{"compound": "Na2PdCl6 (sodium hexachloropalladate(IV))", "space_group": "R-3", "system": "2D sheet, 4 layers", "method": "HSE06+D3", "remark": "doubtful: the cell may not be fully relaxed", "theoretical band gap [eV]": 2.87}